Computed values

crystal  space group  method  result
ZnMnF4  #109  r²SCAN  theoretical density 4.43 g/cc; E_coh 4.11 eV atom⁻¹
Li2Ba6Cd2S9  #156  PBEsol  theoretical density 4.28 g/cc
UOs3B2  #191  r²SCAN  theoretical density 17.45 g/cc; decomposition energy (negative if stable) -39 meV/atom; E_coh 7.44 eV atom⁻¹; density of states at the Fermi energy 0.40 per eV per atom
NaTiO(BO3)  #188  r²SCAN  theoretical density 3.02 g/cc; decomposition energy (negative if stable) 61 meV/atom; E_coh 6.10 eV atom⁻¹
Cs2MnGaH6  P-3m1  r²SCAN  theoretical density 4.19 g/cc; decomposition energy (negative if stable) 63 meV/atom; E_coh 2.33 eV atom⁻¹
Mg2P2Se6  #148  r²SCAN  theoretical density 3.86 g/cc; decomposition energy (negative if stable) -97 meV/atom; E_coh 3.27 eV atom⁻¹
Ga2SnSe3  #156  r2SCAN+rVV10  theoretical density 5.07 g/cc; decomposition energy (negative if stable) 45 meV/atom; E_coh 3.50 eV atom⁻¹
YPb2  #63  r²SCAN  theoretical density 9.77 g/cc; decomposition energy (negative if stable) -38 meV/atom; E_coh 3.76 eV atom⁻¹; density of states at the Fermi energy 0.45 per eV per atom